At the r2SCANh level, ZnCdCu2F8 (No. 67) shows a net moment of 0.17 μB per atom.
At the DFT-LDA level, GeSiP2 (No. 156) (remark: doubtful) shows a hole mass (harmonic mean over directions) of 0.471 m_e.